DFT results

r2SCAN meta-GGA predicts that Na3HoCl6 in #14 has a magnetic moment of 0.4 μB/atom. r2SCAN meta-GGA predicts that a La2Mn2CGe2(010) slab in #12 (slab thickness = 4.1 Å) has a magnetic moment of 1.2 μB/atom. r²SCAN+rVV10 predicts that the (100) surface of MnFe2Pt8 in C2/m (13.3 Å film) has a magnetic moment of 1.2 μB/atom. DFT-LDA gives the (001) surface of Ir2NiO6 in P42/mnm (18.5 Å film) a magnetic moment of 0.2 μB/atom. HSE06 hybrid DFT gives UPdGa in P-62m a magnetic moment of 0.8 μB/atom. HLE17 gives a SrVCoP2(100) slab in #119 (slab thickness = 7.6 Å) a magnetic moment of 0.5 μB/atom. DFT (PBEsol) predicts that a Co3PtNi2(11-20) slab in #156 (slab thickness = 5.1 Å) has a magnetic moment of 1.2 μB/atom. LAK predicts that a (0001) film of Gd2O3 (approximately 12 Å thick, with Se on the outermost O sites) has a magnetic moment of 2.8 μB/atom. N12 gives Cs2IrCl4Br2 in #139 a magnetic moment of 0.1 μB/atom. OFR2 gives CrCu8 in #139 a magnetic moment of 0.5 μB/atom. HSE06 hybrid DFT gives Mg2NdSi2 in #123 a magnetic moment of 0.6 μB/atom. r2SCAN meta-GGA gives a CrAg8(001) slab in #139 (slab thickness = 8.1 Å) a magnetic moment of 0.5 μB/atom. DFT (PBEsol) gives a Fe8Co(100) slab in #139 (slab thickness = 8.4 Å) a magnetic moment of 2.5 μB/atom. DFT-LDA predicts that a (001) film of Fe4Al3 (approximately 10 Å thick, {100} in cubic notation, with indium replacing the outermost aluminum) has a magnetic moment of 1.1 μB/atom. r2SCAN meta-GGA gives BaMo2F8 in Immm (remark: not the ground state) a magnetic moment of 0.5 μB/atom. DFT (PBEsol) predicts that a (101) film of Ta3WMn2 (about 12 Å thick ({310} on the underlying cubic axes), with Fe for the outermost Mn) has a magnetic moment of 0.1 μB/atom. r2SCAN meta-GGA predicts that a CoNiCu6(11-20) slab in #160 (slab thickness = 5.0 Å) has a magnetic moment of 0.4 μB/atom. HSE06 hybrid DFT predicts that Rb2LiCrBr6 in #164 has a magnetic moment of 0.3 μB/atom. DFT (PBEsol) predicts that an UPdSn(10-10) slab in #194 (slab thickness = 17.0 Å) has a magnetic moment of 0.9 μB/atom. LDA+U gives MgVO3 in #63 a magnetic moment of 0.2 μB/atom. DFT-LDA gives MnIr3 in #194 (remark: not the ground state) a magnetic moment of 0.4 μB/atom. DFT (PBEsol) gives Fe5Ag4Ni in Pmmm a magnetic moment of 1.5 μB/atom. HSE06 hybrid DFT gives a Co5NiGa6(010) slab in #65 (slab thickness = 18.1 Å) a magnetic moment of 0.6 μB/atom. HSE06 hybrid DFT gives a Fe7Co(100) slab in #139 (slab thickness = 7.9 Å) a magnetic moment of 2.8 μB/atom.